At the PET-OMat-S+D3(BJ) (machine-learned potential) level, a neutral Sn antisite on the S site (site 2 of 4) in Pt$_{2}$SnZrS$_{8}$ (No. 164) (36-atom cell, from the pure elements) shows an E$_{form}$ of 1.6 eV.
According to r2SCAN, a film with its surfaces parallel to the (110) planes of Al$_{5}$IrFe$_{4}$ (about 8 Å thick, with Ga for the outermost Al) has a net magnetization of 1.0 Bohr magnetons per atom.
According to HSE06, Hf at the Y position in YLa$_{2}$Mg$_{5}$ (No. 12) (1 in 4) has a density of states within about 0.4 eV of the Fermi energy of 0.643 states/eV per atom.
According to r2SCAN, a (010) slab of Al$_{2}$Ca$_{3}$Si$_{2}$ (No. 71) (8.9 Å film) has an average nearest-neighbor distance of 2.710 Å, a slab thickness d between the centres of the outermost atoms of 6.900 Å and a shortest nearest-neighbor distance of 2.437 Å.